HSE06 predicts that a tetragonal TaAu$_2$Cu(110) slab (P4mm) (8.1 Å film) has a calculated VBM–CBM gap of 0.00 eV. HSE06 gives a tetragonal Sc$_3$PdGa$_2$(101) slab (P4/mmm) (12.6 Å film) a calculated VBM–CBM gap of 0.00 eV. HISS predicts that cubic LaRh$_3$In$_4$ (Im$\bar{3}$m) has a calculated VBM–CBM gap of 0.00 eV. HSE06 predicts that a tetragonal Y$_2$NiAl$_4$Si$_2$(001) slab (I4/mmm) (9.5 Å film) has a calculated VBM–CBM gap of 0.00 eV. HISS+SOC gives the (100) surface of HfAuAg (P4/nmm) (10.3 Å film) a calculated VBM–CBM gap of 0.00 eV. GGA-PBEsol predicts that the (11-20) surface of CsRbCd2P2 (P-3m1) (4.4 Å film) has a calculated VBM–CBM gap of 1.12 eV. HSE06 predicts that a (110) thin film of Ir$_2$Co (about 9 Å thick ({100} on the underlying cubic axes), with Rh for the outermost Co) has a calculated VBM–CBM gap of 0.00 eV. r2SCAN+rVV10 predicts that a tetragonal Ru$_2$NiAl$_3$(101) slab (P4/mmm) (8.4 Å film) has a calculated VBM–CBM gap of 0.00 eV.